Computed values

When BaPb2GeCl8 (space group P2/m) is calculated with hybrid DFT (HSE06), the theoretical band-gap energy is 4.2 eV.

When Sc4Ni2Ru (space group R-3m) is calculated with DFT (r2SCAN), the theoretical band-gap energy is 0.0 eV.

When LuWO4 (space group I41/a) is calculated with hybrid DFT (HSE06), the theoretical band-gap energy is 1.8 eV.

We ran hybrid DFT (HSE06) on NaEuBO3 (space group C2/m) and found that its theoretical band-gap energy is 2.3 eV.

We ran hybrid DFT (HSE06) on Nd2H2SeS (space group P-3m1) (remark: 4f levels left out) and found that its theoretical band-gap energy is 2.8 eV.

We ran DFT (r2SCAN) on BaNiZrS3 (space group Cmcm) and found that its theoretical band-gap energy is 0.0 eV.

When Mn2Fe3Nb(PO4)6 (space group R3) is calculated with hybrid DFT (HSE06), the theoretical band-gap energy is 3.4 eV.

We ran r2SCAN+rVV10 on KCa2NpBr8 (space group P2/m) and found that its theoretical band-gap energy is 1.9 eV.

When Li2CdFeF6 (space group P1) is calculated with hybrid DFT (HSE06), the theoretical band-gap energy is 2.6 eV.

When CuZrTiSe4 (space group Imma) is calculated with hybrid DFT (HSE06), the theoretical band-gap energy is 0.3 eV.

When Ni3Zn2In (space group P4/mmm) is calculated with DFT (r2SCAN), the theoretical band-gap energy is 0.0 eV.

When RbLaPuBr6 (space group P-31c) is calculated with hybrid DFT (HSE06), the theoretical band-gap energy is 1.6 eV.

When C4H4N4O (space group P21/c) is calculated with hybrid DFT (HSE06), the theoretical band-gap energy is 4.8 eV.

When RbBaSb (space group P63/mmc) is calculated with hybrid DFT (HSE06), the theoretical band-gap energy is 0.9 eV.

When Bi14MoO24 (space group P1) is calculated with hybrid DFT (HSE06), the theoretical band-gap energy is 3.8 eV.

When KTlMnCl4 (space group P21/m) is calculated with hybrid DFT (HSE06), the theoretical band-gap energy is 5.1 eV.

We ran r2SCAN+rVV10 on Na2Tl3GaBr6 (space group C2/m) and found that its theoretical band-gap energy is 2.2 eV.

We ran hybrid DFT (HSE06) on C8H6BCl2N (space group P-1) and found that its theoretical band-gap energy is 3.8 eV.

We ran hybrid DFT (HSE06) on Cs4Sn3Br10 (space group I4/mmm) and found that its theoretical band-gap energy is 1.1 eV.

When PtAu2Sn8 (space group C2/m) is calculated with DFT (r2SCAN), the theoretical band-gap energy is 0.0 eV.

We ran DFT (r2SCAN) on Tl2YbP4O12 (space group I-4) and found that its theoretical band-gap energy is 0.1 eV.

When Zr3Rh2Au (space group P4/mmm) is calculated with DFT (r2SCAN), the theoretical band-gap energy is 0.0 eV.

We ran hybrid DFT (HSE06) on CsRbZn2As2 (space group P-3m1) and found that its theoretical band-gap energy is 1.1 eV.

We ran DFT (r2SCAN) on HfZrSbAs (space group P-6m2) and found that its theoretical band-gap energy is 0.0 eV.